- SmCrO3 [Pnma]: HSEsol ΔE<sub>f</sub> -3.1 eV per atom
- OsCa<sub>3</sub>LiO<sub>6</sub> [No. 167]: r2SCAN+D3 ΔE<sub>f</sub> -2.6 eV per atom